DFT results

YReRu2Si2 (Cmmm), +2% uniaxial strain along [100] / PBE / lattice constant a: 5.691 Å / lattice constant b: 9.303 Å / lattice constant c: 3.760 Å / density: 8.901 g/cm³ / mean distance to the nearest neighbour: 2.563 Å / shortest distance from Re to its first shell of neighbours: 2.473 Å
SnSiO$_{4}$ (#65), (100)-plane biaxial strain: +1.6% / LDA / static dielectric constant: 15
Sn4Se5S3 (Cm), +1% uniaxial strain along [100], other dimensions held / PBE+D3(BJ) / calculated smallest direct gap: 0.412 eV
In$_{2}$SeS, ultrathin sheet / PBE+D3 (remark: doubtful) / ionization potential: 6.3 eV
BaSrTi2O6 (Cm), +3.6% shear strain between [100] and [010] / PBE (remark: doubtful) / hole mass (harmonic mean over directions): 1.264 m_e
InGaTe$_{2}$, ultrathin sheet / PBEsol / mean distance to the nearest neighbour: 2.674 Å / height between the outermost atoms: 5.285 Å / lattice constant a: 4.153 Å / mean distance from the Te site to its 3 nearest neighbours: 2.750 Å
TiTaAl6 (C2/m) / PBE / formation energy: -0.4 eV per atom
Ti$_{2}$MoRu$_{3}$Si$_{3}$ (#38) / PET-OMAD-S (machine-learned potential) (remark: without LO-TO splitting) / highest zone-center phonon frequency: 461 cm⁻¹
BaSrMn$_{2}$O$_{6}$ (#225) / PBE (remark: not the ground state) / volume: 12 Å³ per atom
Mo3ReS8 (P-6m2) / LDA / density of states within about 0.4 eV of the Fermi level: 0.252 states/eV per atom
RuCu3 (P4/mmm) / PET-OMat-S (machine-learned potential) / formation energy: 0.2 eV per atom
CoCuAl$_{2}$ (#187) / RPBE / net magnetic moment: 0.2 μB per atom